Computed values

At the r2SCAN with HSE06 band edges level, an O vacancy defect in triclinic Sr3Ge2B6O16 [P-1] (most favourable growth environment for this defect, position 2i, (x, y, z) = (0.33, 0.93, 0.2)) (remark: further charges may be stable) shows a formation energy for EF in the middle of the band gap of 2.43 eV.